DFT results

When Zn₂Ga₃Al₆ (R3̄m) is calculated with DFT-r2SCAN, the formation energy per atom is 0.07 eV/atom.